Task: estimate the PBEsol ΔSCF on r2SCAN+rVV10 geometries result for a C atom (bonded to 3 H and In; one of 2 alike) of intact adsorbed InMe3 on bare (0001) face of beta-Si3N4 (coverage 0.67 per nm²) (remark: its lab check passed, but had no case like this; the surface is metastable, as it has a lower form; partly dissociated, with a bond stretched by over 18%; at best metastable, as a reacted form is lower).
Answer: core-level C 1s binding energy (from the vacuum level of the adsorbate-free surface, calibrated to one measured line) 289.51 eV

Q: What does r2SCAN + Boltzmann transport give for ScNiAl2 [Cmcm, no. 63] (remark: this method missed its lab check)?
A: The phonon-limited resistivity at 295 K (along a) is 11.3 μΩ cm, the phonon-limited resistivity at 295 K (along b) is 21.1 μΩ cm, the phonon-limited resistivity at 295 K (along c) is 24.2 μΩ cm and the phonon-limited resistivity at 295 K (averaged over directions) is 16.9 μΩ cm.